First-principles data

When SrRuIrSi2 (I-4m2) is calculated with DFT-r2SCAN, the interband contribution to ε_2 at 3 eV is 12 and the interband contribution to ε_2 at 5 eV is 7.0.

When ScTiZn2 (P4/mmm, no. 123) is calculated with DFT-r2SCAN, the interband contribution to ε_2 at 3 eV is 11 and the interband contribution to ε_2 at 5 eV is 6.2.

When ZrPdZn (Cmcm) is calculated with DFT-r2SCAN, the ΔE_f is -0.60 eV/atom.

We ran DFT-r2SCAN on Ag2MnGaS4 (I-4, no. 82) and found that its elastic tensor component C16 is -0.8 GPa.

We ran DFT-r2SCAN on Cu3PS4 (I-42m) and found that its bandgap (r2SCAN, SOC not included) is 1.26 eV.

We ran DFT-r2SCAN on Ca2FeIr4Ge3 (P-4m2) and found that its ΔE_f is -0.63 eV/atom.

We ran DFT-r2SCAN on Ca2Ni3 (Cmce, no. 64) and found that its R(450 nm) is 54 %, its R(550 nm) is 54 %, its R(633 nm) is 56 % and its R(650 nm) is 56 %.

When C6H4Cl2N2Ni (Pnma, no. 62) is calculated with r²SCAN+rVV10, the b-axis hole effective mass is 0.72 m_e.

When Sr3LaPt2 (C2/m, no. 12) is calculated with DFT-r2SCAN, the mean atoms-in-molecules (AIM) basin volume for Sr is 29.7 Å3, the mean atoms-in-molecules (AIM) basin volume for La is 27.0 Å3 and the mean atoms-in-molecules (AIM) basin volume for Pt is 50.5 Å3.

When LaMgRh2 (P4/mmm, no. 123) is calculated with DFT-r2SCAN, the interband contribution to ε_2 at 0.5 eV is 2.3, the interband contribution to ε_2 at 0.75 eV is 9.0, the interband contribution to ε_2 at 1 eV is 17, the interband contribution to ε_2 at 1.25 eV is 23, the interband contribution to ε_2 at 1.5 eV is 25 and the interband contribution to ε_2 at 2 eV is 27.

We ran DFT-r2SCAN on LaAu2ZnGa2 (P-3m1, no. 164) and found that its Re(ε) at 633 nm is -1.4 and its dielectric loss factor ε″ at 633 nm wavelength is 17.

When Cs3AgHg2F9 (P-3m1, no. 164) is calculated with DFT-r2SCAN, the Fermi-level density of states is 0.14 per eV per atom.